NaMg6AlGe3O13(OH)F (P-1) was studied in r²SCAN, where its G-modulus equals 43 GPa and its modulus of elasticity equals 107 GPa.